## tetragonal NbAl3 in I4/mmm, tetragonal, Ag incorporated on the Nb sublattice (Ag_Nb), chemical-potential range limited by precipitation of the pure elements or by vacancies forming spontaneously, without other compounds as competing phases
RPBE on r2SCAN geometries results
remark: not checked against measurements
solution energy of Ag under Nb-rich conditions, relative to bulk Ag: 2.38 eV
solution energy of Ag under Al-rich conditions, relative to bulk Ag: 0.71 eV

## an extra Ni atom in amorphous WO3, charge +3, Fermi level at mid-gap, mean over cells' lowest sites
HSE06 on r2SCAN geometries results
remark: not checked against measurements; a learned potential made the glass; charge or spin leaves the guest in some cells; the glass settled further in some cells; this method may prefer other sites
solution energy with a gas-phase Ni atom as reference: -6.15 eV

## BSG (Si30B8O72, B:Si = 4:15), one He atom, min.-energy site, 1 cell, d(center–nearest atom) = 3.21 Å in pristine glass, min. contact d(He···O) = 3.21 Å
PBE0-D3(BJ) on r2SCAN+rVV10 geometries results
remark: not checked against measurements; the glass is a bond-switching model
solution energy (relative to the free gas, negative if bound): -0.05 eV

## MoP in P-6m2, In on P's site
optB86b-vdW on r2SCAN geometries results
remark: not checked against measurements
dissolution energy of In with elemental bulk In and P as reference states: 3.50 eV

## hexagonal TaN in P-62m, hexagonal, vanadium interstitial
r2SCAN results
remark: not checked against measurements; may not be converged with the cell's size
solution energy of V relative to bulk V: 7.76 eV

## cubic Ni3Si in Pm-3m, cubic, Co incorporated on the Ni sublattice (Co_Ni)
r2SCAN results
remark: not checked against measurements
dissolution energy of Co with elemental bulk Co and Ni as reference states: 0.39 eV

## organosilicate glass (SiCOH) with CH3/Si = 1 (Si22C22O33H66 model), one Cl2 molecule, min.-energy site, 1 cell, d(center–nearest atom) = 1.91 Å in pristine glass, min. contact d(Cl···H) = 2.68 Å
r2SCAN on r2SCAN+rVV10 geometries results
remark: not checked against measurements; the glass is a bond-switching model; for the intact gas, which may also react with the glass
solution energy (relative to the free gas, negative if bound): -0.10 eV

## Ni2Si in Pnma, Al on Ni's site, the lowest of the inequivalent sites, rich limits set by the pure elements or spontaneous vacancies, ignoring other compounds
optB86b-vdW on r2SCAN geometries results
remark: not checked against measurements
solution energy of Al under Ni-rich conditions, relative to bulk Al: 0.85 eV
solution energy of Al under Si-rich conditions, relative to bulk Al: 0.04 eV

## Nb_i in amorphous Ru50Ti50, largest interstitial voids as initial sites, relaxed, arithmetic mean over sites
r2SCAN results
remark: not checked against measurements; a learned potential made the glass
solution energy relative to bulk Nb: 0.32 eV
solution energy at the transition state of the lowest-barrier hop (bulk Nb reference): 1.63 eV

## cubic RuTi in Pm-3m, cubic, Mn incorporated on the Ti sublattice (Mn_Ti), chemical-potential range limited by precipitation of the pure elements or by vacancies forming spontaneously, without other compounds as competing phases
optB86b-vdW on r2SCAN geometries results
remark: not checked against measurements; may not be converged with the cell's size
solution energy of Mn under Ru-rich conditions, relative to bulk Mn: 0.04 eV
solution energy of Mn under Ti-rich conditions, relative to bulk Mn: 1.57 eV

## tetragonal Nb4N3 in I4/mmm, tetragonal, Pd incorporated on the N sublattice (Pd_N), lowest-energy inequivalent site
RPBE on r2SCAN geometries results
remark: not checked against measurements
Pd impurity formation energy, referenced to bulk Pd and N2: 6.01 eV

## orthorhombic ZrSi2 in Cmcm, orthorhombic, vanadium incorporated on the Si sublattice, lowest-energy inequivalent site, rich limits bounded by the elemental phases or spontaneous vacancy formation, competing compounds not considered
PBEsol on r2SCAN geometries results
remark: not checked against measurements
solution energy of V under Zr-rich conditions, relative to bulk V: 0.27 eV
solution energy of V under Si-rich conditions, relative to bulk V: 1.40 eV

## excess W atom dissolved in methylated organosilicate (SiCOH), one –CH3 per Si, total charge +2, E_F halfway between the band edges, sample mean over cells with the metal at each cell's lowest-energy site
PBEsol on r2SCAN geometries results
remark: not checked against measurements; the glass is a bond-switching model
solution energy relative to bulk W: 7.73 eV
solution energy with a gas-phase W atom as reference: -1.41 eV

## cubic NiSi2 in Fm-3m, cubic, Sb incorporated on the Ni sublattice (Sb_Ni), chemical-potential range limited by precipitation of the pure elements or by vacancies forming spontaneously, without other compounds as competing phases
RPBE on r2SCAN geometries results
remark: not checked against measurements
solution energy of Sb under Ni-rich conditions, relative to bulk Sb: 5.07 eV
solution energy of Sb under Si-rich conditions, relative to bulk Sb: 4.13 eV

## orthorhombic Mo2C in Pbcn, orthorhombic, K incorporated on the Mo sublattice (K_Mo), chemical-potential range limited by precipitation of the pure elements or by vacancies forming spontaneously, without other compounds as competing phases
RPBE on r2SCAN geometries results
remark: not checked against measurements
solution energy of K under Mo-rich conditions, relative to bulk K: 6.08 eV
solution energy of K under C-rich conditions, relative to bulk K: 5.81 eV

## hexagonal Ti2AlN in P6_3/mmc, hexagonal, Zn incorporated on the Ti sublattice (Zn_Ti)
optB86b-vdW on r2SCAN geometries results
remark: not checked against measurements
dissolution energy of Zn with elemental bulk Zn and Ti as reference states: 2.95 eV